Calculated properties

Within r²SCAN+D4, the (10-10) surface of wurtzite AlP (P63mc) (13.4 Å film) is found to have an electron affinity of 3.82 eV.
The (11-20) surface of ordered Ga0.5Al0.5P (R3m) (7.8 Å slab) was studied in PBE, where its ionization potential equals 5.58 eV.
A free-standing 2D crystal of Ti2Te2P was studied in r²SCAN+rVV10, where its work function equals 5.05 eV.
Within PBEsol, a neutral S vacancy in Pb3S2Se (I4/mmm) (30-atom cell) is found to have a computed widest gap near the Fermi level of 0.227 eV and a computed gap between filled and empty levels of 0.227 eV.